Computed values

With HSE06 on r2SCAN geometries, we obtain for an O atom (bonded to 1 In and 2 Zn; to 1 In, 2 Ga and 1 Zn without the defect; 2.81 Å from the defect) at an O vacancy (charge 0; the missing O was bonded to 2 In and 2 Zn; nearest metals In at 2.1 Å, In at 2.1 Å, Zn at 2.5 Å, Zn at 2.6 Å and Ga at 3.7 Å) in amorphous InGaZnO4 of low density (5.24 g/cm³) (remark: such values missed their lab check; a learned potential made the glass; includes a lasting rearrangement of the glass) a ¹⁷O quadrupole coupling constant (C_Q) of 4.45 MHz.